Q: What does r2SCAN meta-GGA give for cubic Mg2Pd21P6 (space group Fm-3m)?
A: The magnetic moment per atom is 0.00 Bohr magnetons per atom.

Q: What does r2SCAN+rVV10 give for periclase (magnesium oxide)?
A: The magnetic moment per atom is 0.00 Bohr magnetons per atom.

Task: estimate the r2SCAN meta-GGA result for Ti4BN3 (space group C2/m).
Answer: magnetic moment per atom 0.00 Bohr magnetons per atom

Task: estimate the r2SCAN meta-GGA result for cubic Cu3Ga (space group Pm-3m).
Answer: magnetic moment per atom 0.00 Bohr magnetons per atom